Relaxed structures from a DFT study of PtI2 adsorbed on Pt(111)

They can include metastable forms and reference structures, such as a clean host or a free molecule. Learned potentials proposed many of the starting structures, and made any amorphous part.

A slab (I2Pt77), relaxed in rev-vdW-DF2 with the first 38 atoms held:
79
Lattice="12.1874 0 0 -6.0937 10.5546 0 0 0 22.5" pbc="T T F"
Pt 0 0 6
Pt 4.811 0.555 6
Pt 9.622 1.111 6
Pt 2.245 1.667 6
Pt 7.056 2.222 6
Pt -0.321 2.777 6
Pt 4.49 3.333 6
Pt 9.301 3.889 6
Pt 1.924 4.444 6
Pt 6.735 5 6
Pt -0.641 5.555 6
Pt 4.169 6.111 6
Pt -3.207 6.666 6
Pt 1.604 7.222 6
Pt 6.414 7.777 6
Pt -0.962 8.333 6
Pt 3.849 8.888 6
Pt -3.528 9.444 6
Pt 1.283 9.999 6
Pt 3.207 0.37 8.283
Pt 8.018 0.926 8.283
Pt 0.641 1.481 8.283
Pt 5.452 2.037 8.283
Pt 10.263 2.592 8.283
Pt 2.886 3.148 8.283
Pt 7.697 3.703 8.283
Pt 0.321 4.259 8.283
Pt 5.132 4.814 8.283
Pt -2.245 5.37 8.283
Pt 2.566 5.925 8.283
Pt 7.377 6.481 8.283
Pt 0 7.036 8.283
Pt 4.811 7.592 8.283
Pt -2.566 8.147 8.283
Pt 2.245 8.703 8.283
Pt -5.132 9.258 8.283
Pt -0.321 9.814 8.283
Pt 4.49 10.369 8.283
Pt 6.428 0.735 10.529
Pt 11.238 1.292 10.546
Pt 3.862 1.849 10.526
Pt 8.674 2.405 10.54
Pt 1.283 2.971 10.549
Pt 6.109 3.519 10.53
Pt 8.355 5.186 10.533
Pt 5.785 6.293 10.533
Pt -1.589 6.845 10.538
Pt 3.219 7.405 10.537
Pt 0.644 8.514 10.534
Pt 2.897 10.181 10.541
Pt 1.606 0.17 10.552
Pt -1.271 4.066 10.556
Pt 3.518 4.624 10.575
Pt 0.982 5.729 10.57
Pt -4.15 7.971 10.568
Pt 5.462 9.074 10.556
Pt -1.937 9.622 10.579
Pt 2.405 1.683 12.734
Pt 4.901 0.554 12.831
Pt 9.619 1.113 12.841
Pt 7.097 2.227 12.839
Pt -0.365 2.81 12.843
Pt 4.577 3.353 12.832
Pt 9.296 3.901 12.845
Pt 6.768 5.007 12.838
Pt -0.639 5.577 12.842
Pt 4.207 6.125 12.833
Pt -3.183 6.654 12.84
Pt 1.631 7.244 12.837
Pt 6.428 7.757 12.835
Pt -0.919 8.323 12.842
Pt 3.847 8.88 12.844
Pt 1.309 10.002 12.839
Pt 6.058 10.512 12.845
Pt 1.955 4.471 12.945
Pt -3.492 9.425 12.951
Pt 0.839 1.501 14.799
I 1.562 3.916 15.529
I -3.989 9.879 15.537

A slab (I2Pt77), relaxed in rev-vdW-DF2 with the first 38 atoms held:
79
Lattice="12.1874 0 0 -6.0937 10.5546 0 0 0 22.5" pbc="T T F"
Pt 0 0 6
Pt 4.811 0.555 6
Pt 9.622 1.111 6
Pt 2.245 1.667 6
Pt 7.056 2.222 6
Pt -0.321 2.777 6
Pt 4.49 3.333 6
Pt 9.301 3.889 6
Pt 1.924 4.444 6
Pt 6.735 5 6
Pt -0.641 5.555 6
Pt 4.169 6.111 6
Pt -3.207 6.666 6
Pt 1.604 7.222 6
Pt 6.414 7.777 6
Pt -0.962 8.333 6
Pt 3.849 8.888 6
Pt -3.528 9.444 6
Pt 1.283 9.999 6
Pt 3.207 0.37 8.283
Pt 8.018 0.926 8.283
Pt 0.641 1.481 8.283
Pt 5.452 2.037 8.283
Pt 10.263 2.592 8.283
Pt 2.886 3.148 8.283
Pt 7.697 3.703 8.283
Pt 0.321 4.259 8.283
Pt 5.132 4.814 8.283
Pt -2.245 5.37 8.283
Pt 2.566 5.925 8.283
Pt 7.377 6.481 8.283
Pt 0 7.036 8.283
Pt 4.811 7.592 8.283
Pt -2.566 8.147 8.283
Pt 2.245 8.703 8.283
Pt -5.132 9.258 8.283
Pt -0.321 9.814 8.283
Pt 4.49 10.369 8.283
Pt 1.6 0.179 10.534
Pt 6.413 0.731 10.53
Pt 11.216 1.297 10.536
Pt 3.847 1.836 10.531
Pt 8.648 2.405 10.536
Pt 1.274 2.957 10.532
Pt -1.284 4.076 10.535
Pt 3.528 4.615 10.536
Pt -1.915 9.614 10.531
Pt 2.891 10.181 10.546
Pt 6.1 3.531 10.57
Pt 8.336 5.187 10.556
Pt 0.971 5.753 10.569
Pt 5.781 6.297 10.55
Pt -1.617 6.843 10.56
Pt 3.205 7.406 10.559
Pt -4.172 7.957 10.559
Pt 0.653 8.494 10.566
Pt 5.461 9.06 10.557
Pt -0.006 0.062 12.836
Pt 4.813 0.538 12.841
Pt 9.611 1.152 12.847
Pt 2.229 1.657 12.837
Pt 7.048 2.172 12.849
Pt -0.335 2.786 12.846
Pt 4.455 3.246 12.845
Pt 9.303 3.867 12.829
Pt 1.883 4.389 12.838
Pt -0.647 5.531 12.848
Pt 4.118 5.965 12.764
Pt 6.416 7.88 12.835
Pt -0.969 8.345 12.85
Pt 3.789 8.991 12.82
Pt -3.502 9.487 12.822
Pt 1.26 10.014 12.84
Pt 6.701 4.885 12.868
Pt -3.145 6.667 12.87
Pt 1.567 7.21 12.945
Pt 4.618 7.482 14.841
I 7.107 6.433 15.063
I 2.155 7.35 15.563

A slab (I2Pt77), relaxed in rev-vdW-DF2 with the first 38 atoms held:
79
Lattice="12.1874 0 0 -6.0937 10.5546 0 0 0 22.5" pbc="T T F"
Pt 0 0 6
Pt 4.811 0.555 6
Pt 9.622 1.111 6
Pt 2.245 1.667 6
Pt 7.056 2.222 6
Pt -0.321 2.777 6
Pt 4.49 3.333 6
Pt 9.301 3.889 6
Pt 1.924 4.444 6
Pt 6.735 5 6
Pt -0.641 5.555 6
Pt 4.169 6.111 6
Pt -3.207 6.666 6
Pt 1.604 7.222 6
Pt 6.414 7.777 6
Pt -0.962 8.333 6
Pt 3.849 8.888 6
Pt -3.528 9.444 6
Pt 1.283 9.999 6
Pt 3.207 0.37 8.283
Pt 8.018 0.926 8.283
Pt 0.641 1.481 8.283
Pt 5.452 2.037 8.283
Pt 10.263 2.592 8.283
Pt 2.886 3.148 8.283
Pt 7.697 3.703 8.283
Pt 0.321 4.259 8.283
Pt 5.132 4.814 8.283
Pt -2.245 5.37 8.283
Pt 2.566 5.925 8.283
Pt 7.377 6.481 8.283
Pt 0 7.036 8.283
Pt 4.811 7.592 8.283
Pt -2.566 8.147 8.283
Pt 2.245 8.703 8.283
Pt -5.132 9.258 8.283
Pt -0.321 9.814 8.283
Pt 4.49 10.369 8.283
Pt 1.599 0.191 10.539
Pt 6.414 0.742 10.536
Pt 3.847 1.855 10.541
Pt 1.283 2.967 10.549
Pt 6.09 3.525 10.536
Pt 0.977 5.743 10.55
Pt 5.771 6.298 10.532
Pt -1.608 6.857 10.525
Pt -4.177 7.967 10.53
Pt 5.444 9.076 10.533
Pt -1.927 9.636 10.531
Pt 2.883 10.194 10.537
Pt 11.227 1.304 10.556
Pt 8.661 2.424 10.569
Pt -1.286 4.062 10.551
Pt 3.524 4.63 10.555
Pt 8.352 5.17 10.577
Pt 3.191 7.411 10.567
Pt 0.653 8.504 10.578
Pt -0.728 5.686 12.733
Pt 4.807 0.577 12.841
Pt 9.614 1.1 12.839
Pt 2.259 1.659 12.842
Pt 7.039 2.237 12.836
Pt -0.314 2.717 12.847
Pt 4.515 3.334 12.845
Pt 1.992 4.428 12.844
Pt 6.716 5.027 12.839
Pt 4.189 6.126 12.836
Pt -3.259 6.731 12.833
Pt 6.405 7.795 12.839
Pt -0.995 8.41 12.835
Pt 3.858 8.908 12.834
Pt -3.54 9.474 12.842
Pt 1.279 10.044 12.84
Pt 6.097 10.54 12.839
Pt 9.275 3.903 12.946
Pt 1.607 7.262 12.945
Pt 0.212 4.417 14.796
I 9.947 3.835 15.529
I 1.48 6.593 15.529

A slab (I2Pt77), relaxed in rev-vdW-DF2 with the first 38 atoms held:
79
Lattice="12.1874 0 0 -6.0937 10.5546 0 0 0 22.5" pbc="T T F"
Pt 0 0 6
Pt 4.811 0.555 6
Pt 9.622 1.111 6
Pt 2.245 1.667 6
Pt 7.056 2.222 6
Pt -0.321 2.777 6
Pt 4.49 3.333 6
Pt 9.301 3.889 6
Pt 1.924 4.444 6
Pt 6.735 5 6
Pt -0.641 5.555 6
Pt 4.169 6.111 6
Pt -3.207 6.666 6
Pt 1.604 7.222 6
Pt 6.414 7.777 6
Pt -0.962 8.333 6
Pt 3.849 8.888 6
Pt -3.528 9.444 6
Pt 1.283 9.999 6
Pt 3.207 0.37 8.283
Pt 8.018 0.926 8.283
Pt 0.641 1.481 8.283
Pt 5.452 2.037 8.283
Pt 10.263 2.592 8.283
Pt 2.886 3.148 8.283
Pt 7.697 3.703 8.283
Pt 0.321 4.259 8.283
Pt 5.132 4.814 8.283
Pt -2.245 5.37 8.283
Pt 2.566 5.925 8.283
Pt 7.377 6.481 8.283
Pt 0 7.036 8.283
Pt 4.811 7.592 8.283
Pt -2.566 8.147 8.283
Pt 2.245 8.703 8.283
Pt -5.132 9.258 8.283
Pt -0.321 9.814 8.283
Pt 4.49 10.369 8.283
Pt 6.426 0.749 10.533
Pt 11.232 1.286 10.549
Pt 3.852 1.848 10.545
Pt 6.096 3.522 10.529
Pt -1.287 4.078 10.535
Pt 8.335 5.191 10.531
Pt 5.766 6.293 10.531
Pt -1.6 6.857 10.533
Pt -4.164 7.965 10.536
Pt 0.648 8.514 10.536
Pt -1.912 9.632 10.534
Pt 1.599 0.181 10.556
Pt 8.677 2.395 10.569
Pt 1.293 2.965 10.558
Pt 3.511 4.631 10.568
Pt 0.976 5.726 10.572
Pt 3.216 7.424 10.565
Pt 5.458 9.076 10.562
Pt 2.898 10.183 10.555
Pt 4.862 0.553 12.844
Pt 2.37 1.671 12.82
Pt 7.028 2.264 12.848
Pt -0.409 2.904 12.763
Pt 4.527 3.352 12.839
Pt 9.254 3.974 12.847
Pt 6.736 5.013 12.845
Pt -0.663 5.629 12.842
Pt 4.196 6.115 12.845
Pt -3.199 6.694 12.848
Pt 1.595 7.253 12.848
Pt 6.449 7.737 12.824
Pt -0.944 8.35 12.846
Pt -3.459 9.423 12.838
Pt 1.273 10.018 12.826
Pt -5.991 10.509 12.831
Pt 9.552 1.209 12.864
Pt 1.939 4.49 12.943
Pt 3.829 8.842 12.882
Pt 0.641 1.699 14.841
I 10.682 0.043 15.051
I 1.764 3.896 15.56

A slab (I2Pt77), relaxed in rev-vdW-DF2 with the first 38 atoms held:
79
Lattice="12.1874 0 0 -6.0937 10.5546 0 0 0 22.5" pbc="T T F"
Pt 0 0 6
Pt 4.811 0.555 6
Pt 9.622 1.111 6
Pt 2.245 1.667 6
Pt 7.056 2.222 6
Pt -0.321 2.777 6
Pt 4.49 3.333 6
Pt 9.301 3.889 6
Pt 1.924 4.444 6
Pt 6.735 5 6
Pt -0.641 5.555 6
Pt 4.169 6.111 6
Pt -3.207 6.666 6
Pt 1.604 7.222 6
Pt 6.414 7.777 6
Pt -0.962 8.333 6
Pt 3.849 8.888 6
Pt -3.528 9.444 6
Pt 1.283 9.999 6
Pt 3.207 0.37 8.283
Pt 8.018 0.926 8.283
Pt 0.641 1.481 8.283
Pt 5.452 2.037 8.283
Pt 10.263 2.592 8.283
Pt 2.886 3.148 8.283
Pt 7.697 3.703 8.283
Pt 0.321 4.259 8.283
Pt 5.132 4.814 8.283
Pt -2.245 5.37 8.283
Pt 2.566 5.925 8.283
Pt 7.377 6.481 8.283
Pt 0 7.036 8.283
Pt 4.811 7.592 8.283
Pt -2.566 8.147 8.283
Pt 2.245 8.703 8.283
Pt -5.132 9.258 8.283
Pt -0.321 9.814 8.283
Pt 4.49 10.369 8.283
Pt 1.614 0.192 10.532
Pt 6.417 0.735 10.538
Pt 11.226 1.303 10.537
Pt 8.657 2.411 10.54
Pt 1.283 2.974 10.55
Pt -1.288 4.079 10.537
Pt 3.53 4.627 10.544
Pt 5.795 6.303 10.534
Pt -1.599 6.845 10.539
Pt 3.204 7.424 10.535
Pt -4.152 7.966 10.532
Pt 5.462 9.085 10.531
Pt -1.908 9.623 10.535
Pt 2.883 10.196 10.535
Pt 3.864 1.853 10.55
Pt 6.097 3.528 10.563
Pt 8.315 5.182 10.586
Pt 0.971 5.746 10.563
Pt 0.664 8.493 10.587
Pt 4.224 6.226 12.718
Pt 0.018 0.029 12.833
Pt 4.822 0.535 12.845
Pt 9.631 1.129 12.841
Pt 2.244 1.653 12.834
Pt 7.071 2.212 12.831
Pt -0.333 2.774 12.842
Pt 9.323 3.888 12.843
Pt 1.89 4.402 12.849
Pt -0.652 5.555 12.835
Pt -3.179 6.692 12.842
Pt 6.46 7.834 12.816
Pt -0.968 8.35 12.846
Pt 3.867 8.957 12.817
Pt -3.512 9.458 12.832
Pt 1.293 10.03 12.845
Pt 4.494 3.27 12.852
Pt 6.785 5.006 12.954
Pt 1.581 7.259 12.956
Pt 3.613 4.823 14.816
I 6.131 4.855 15.538
I 1.915 6.681 15.541
